* YPt$_{2}$Si$_{2}$ [P4/nmm], neutral Pt on the Si site (5-fold site), 30-atom simulation cell, with respect to the elemental phases: PET-OMat-S (machine-learned potential) defect formation enthalpy ΔH$_{f}$ 1.57 eV
* Pb2ZrTiO6 [P4mm], Cl substituting for O (next to 1 Zr), 1 in 18: PBEsol a-axis lattice constant 5.614 Å, c-axis length 4.629 Å, d$_{avg}$ (doped site to nearest atom) 2.526 Å, relative change in mean atomic volume 7.773 %
* (010)-oriented monoclinic NiTi surface, 11.9 Å thick layer: r2SCAN+rVV10 average DOS within approximately ±0.2 eV of the Fermi level 0.848 states/eV per atom
* Ba3NiTa2O9 [P-3m1]: rSCAN maximum site-projected spin moment 1.713 μB
* InAlSb$_{2}$ [P$\bar{4}$m2], neutral Al vacancy, 32-atom simulation cell, with respect to the elemental phases: PET-OMat-S (machine-learned potential) defect formation enthalpy ΔH$_{f}$ 2.13 eV
* Na$_{2}$HCl [R$\bar{3}$m]: PBE (remark: doubtful: it includes the strain energy of another functional's geometry) heat of formation -0.97 eV/atom
* Cu4TiS4 [I-42m], (001) surface, 10.5 Å film: WC (remark: doubtful: it includes the strain energy of another functional's geometry) surface energy per unit area 0.33 J m-2
* HfZrSe$_{4}$ [P$\bar{3}$m1], neutral Se vacancy (site 1 of 4), 36-atom simulation cell, with respect to the elemental phases: r2SCAN (remark: doubtful: it includes the strain energy of another functional's geometry) defect formation enthalpy ΔH$_{f}$ 3.35 eV